r²SCAN+rVV10 shifted to the HSE06 gap gives Tl2Ag2HfTe4 (space group C2/m, no. 12) an index of refraction at 589 nm for light polarized 20° from the c-axis of 4.04, a refractive index n along [010] at λ = 589 nm of 4.64 and a refractive index n at 42° from [100] (λ = 589 nm) of 4.79. r²SCAN+rVV10 shifted to the HSE06 gap predicts that Tl2Ag2UTe4 (space group C2/m, no. 12) has an index of refraction at 589 nm for light polarized 18° from the c-axis of 3.66, a refractive index n at 44° from [100] (λ = 589 nm) of 3.81 and a refractive index at 589 nm in a direction 21° from the b axis of 3.83.